First-principles data

Crystal  System  Theory  Remark  NQCC C_Q for Ga-71 [MHz]
low-density a-InGaZnO4 (ρ = 5.53 g/cm³)  Ga atom (bonded to 4 O at 1.78 to 1.90 Å), defect-free, melt-quenched sample 7  LAK on r2SCAN geometries  such values missed their lab check; a learned potential made the glass  -15.2